{"compound": "rupture of the silicon–oxygen bond of the low-k organosilicate model compound Si(OSiH3)2(CH3)-OSiH3 by NH3 in an aqueous medium", "system": "associative attack at 1 molar etchant, with 3 more water molecules included explicitly", "method": "ωB97M-V/SMD//B3LYP-D4", "remark": "this method missed its lab check", "Gibbs free energy of the reactant complex relative to the separated reactants at 25 °C [kJ/mol]": 35.2, "ΔG_TS1 relative to the sum of the isolated reactants (Si–N bond making, T = 25 °C) [kJ/mol]": 67.7, "free energy of the adduct intermediate relative to the isolated reactants at 25 °C [kJ/mol]": 66.3, "Gibbs free energy change ΔG on going from the separated reactants to the second TS (Si–O scission) at 25 °C [kJ/mol]": 135.2, "G_rel of the product complex (25 °C, reference: infinitely separated reactants) [kJ/mol]": 71.4}
{"compound": "reaction CN* → C* + N* on Si-terminated TiSi(210) (axes b < c < a)", "method": "RPBE//rev-vdW-DF2", "barrier height from the adsorbed reactant to the transition state [eV]": 1.56}
{"compound": "amorphous GaZnO_x (Ga/Zn = 5/1)", "system": "H atom (of a hydroxyl; nearest O at 0.970 and 2.34 Å; its O has Ga at 1.89 Å (which has 5 O), Ga at 1.94 Å (3 O)) at interstitial H (charge -1; as a hydroxyl; nearest metals Ga at 2.4 Å, Ga at 2.4 Å, Zn at 2.9 Å, Ga at 2.9 Å and Ga at 3.3 Å)", "method": "LAK on r²SCAN geometries", "remark": "such values missed their lab check, which had only other elements; a learned potential made the glass; metals trap two of the electrons, and in HSE06 such forms are almost never as stable as charge +1", "²H NMR quadrupolar coupling parameter C_Q [MHz]": 0.287, "quadrupolar asymmetry": 0.08}
{"compound": "GaCl3/β-Si3N4(0001) adsorption system with site densities of 6.0 per nm² for NH2 and 6.0 per nm² for NH", "system": "molecular adsorption, coverage 0.67 nm⁻²", "method": "HSE06-D3//r²SCAN+rVV10", "remark": "not checked against measurements; counts from the monomer, though the vapour can be largely dimers", "E_ads (negative for stable adsorption) [eV]": -2.23}
{"compound": "borophosphosilicate glass with three B and two P to 14 Si (modelled as Si28B6P4O75)", "system": "one Kr atom, at one cell's bottleneck, in a ring of 7 Si, 1 B and 8 O atoms, centred 1.66 Å from the nearest atom of the undisturbed glass, closest contact Kr to B 2.58 Å", "method": "rev-vdW-DF2 on r²SCAN+rVV10 geometries", "remark": "not checked against measurements; the glass is a bond-switching model", "ETS − E_gas for permeation (TS: highest point of the easiest path through the glass, gas: free-gas reference state) [eV]": 2.34, "energy barrier for diffusion along the easiest path through the glass (highest point minus lowest-energy site) [eV]": 2.60}
{"compound": "CH2CHC adsorbed on the Al-terminated (110) surface of γ-TiAl", "method": "RPBE//rev-vdW-DF2", "remark": "the same calculation in rev-vdW-DF2 missed its lab check", "formation energy relative to CH4(g) and H2(g) [eV]": 4.00}
{"compound": "aqueous oxidation of the Si-Si bond of Si(SiH3)2(OH)-SiH3 (a cluster model of silicon) by peracetic acid with HF", "system": "3 additional explicit water molecules, 1 M preassociated etchant, stepwise oxidation", "method": "ωB97M-V/C-PCM//B3LYP-D4", "remark": "this method missed its lab check", "Gibbs free energy of the reactant complex relative to the separated reactants at 25 °C [kJ/mol]": 19.0, "Gibbs energy of activation for TS1 measured from the separated reactants (Si-O formation and H transfer, 25 °C) [kJ/mol]": 101.6, "free energy of the adduct intermediate relative to the isolated reactants at 25 °C [kJ/mol]": 84.2, "ΔG‡ of TS2 measured from the separated reactants at 25 °C (Si–O formation with Si–Si and O–O scission) [kJ/mol]": 91.9, "G_rel of the product complex (25 °C, reference: infinitely separated reactants) [kJ/mol]": -504.6}
{"compound": "In-doped wurtzite AlN with In on 25% of cation sites, confined to alternate (0001) planes", "system": "unstressed, Al36In12N48 simulation cell, collective (uniform) polarization switching through a layered hexagonal intermediate structure", "method": "DFT-PBEsol", "remark": "not checked against measurements", "ΔEsw (switching barrier) [meV per formula unit]": 346.6, "total energy change on polarization reversal with the dopant configuration frozen [meV per formula unit]": 0.1, "Ps = ΔP/2 along the c axis [μC cm⁻²]": 130.0}
{"compound": "the gas-phase dissociative ionization e⁻ + CH2FCHF2 → CHF2CHF + H⁺ + 2 e⁻", "system": "parent molecule: 1,1,2-trifluoroethane", "method": "r²SCAN-D4//ωB97X-D3(BJ)", "minimum energy thermochemically required for the reaction at 0 K [eV]": 17.65}
{"compound": "amorphous In2O3 with one O atom replaced by F", "system": "former O site (4 × In, originally 2.05, 2.11, 2.20, 2.23 Å), EF at CB edge, vs. 1/2 F2 and 1/2 O2", "method": "HSE06 (relaxed in HSE06)", "remark": "a learned potential made the glass; not checked against measurements; one site in one model; the ion has left its site, so it's more like an interstitial near a neutral vacancy", "formation energy of the defect in the -1 charge state [eV]": 0.80}
{"compound": "(2×1) Si(100) with one fluorine atom chemisorbed on each atom of the surface dimers", "system": "etch step (*Si)2(*SiF)Si• + CF3I(g) → (*Si)2(*SiF)SiI + CF3(g) (the dangling bond taking I from CF3I), lateral cell size: 1.18 nm²", "method": "r²SCAN+rVV10", "remark": "its k-points omit Γ, so the gap may be too wide", "vacuum-aligned HOMO level of the starting slab [eV]": -6.46, "energy of the lowest unoccupied state of the initial slab, referenced to vacuum [eV]": -5.38, "vacuum-aligned highest occupied level of the product slab, free of gaseous products [eV]": -6.53, "lowest unoccupied energy level of the slab relative to vacuum after the reaction step and removal of any gaseous product [eV]": -5.09}
{"compound": "chromium atom replacing molybdenum next to a missing selenium atom in a free-standing 2H-MoSe2 monolayer", "method": "dielectric-dependent range-separated hybrid r²SCAN", "remark": "the defect holds the carrier little better than the perfect sheet does; such values missed their lab check", "charge-state transition level (-/2-) referenced to the VBM [eV]": 2.52, "charge-state transition level (-/2-) under the CBM [eV]": -0.09, "ε(-1/-2) vs. vacuum [eV]": -3.46}